Simulation summary

Crystal; Space group; System; Method; Remark; Result
GaSb; F4̄3m; stretched along [211], otherwise unconstrained; r2SCAN; -; lowest normal-mode frequency of a small supercell at tensile strain ε = 17.5% (centre-of-mass translations omitted, negative for an unstable mode) 1.54 THz
PtAl₂; Fm3̄m; fluorite structure, equibiaxial tensile strain in the (110) plane, relaxed along the plane normal; r2SCAN; past the first instability in r2SCAN; "minimum phonon frequency over q-points commensurate with a small supercell at a biaxial strain of 4% (excluding acoustic modes at Γ, imaginary given as negative) -0.87 THz; minimum phonon frequency over q-points commensurate with a small supercell at a biaxial strain of 4.5% (excluding acoustic modes at Γ, imaginary given as negative) -1.44 THz"